First-principles data

| Compound | Space group | System | Functional | Remark | Result |
|---|---|---|---|---|---|
| β-Si3N4(0001) with 6.0 NH2 and 6.0 NH per nm² | - | band of the scissor of NH2 bonded to Hf and Si (mixed with the scissor of NH2 bonded to Hf; scissor of NH2 bonded to Si; 2 modes per cell) at the reacting site before the step N-H* + N-Hf(NH2)3* → (N)2Hf(NH2)2* + NH3 (earlier: HfCl4 binds at N-H and loses Cl as HCl, then NH3 replaces the grafted group's Cl with NH2, releasing HCl (three times)), 1.5 nm² cell | GGA-PBEsol | not checked against measurements | infrared band strength per cell for out-of-plane polarisation 6.4 km/mol |
| TiO2 | I41/amd | anatase structure, in tension along [001], other stresses relaxed | r²SCAN | past the first instability in r2SCAN | lowest normal-mode frequency of a small supercell at tensile strain ε = 17.5% (centre-of-mass translations omitted, negative for an unstable mode) -2.83 THz; lowest normal-mode frequency of a small supercell at tensile strain ε = 20% (centre-of-mass translations omitted, negative for an unstable mode) -4.46 THz |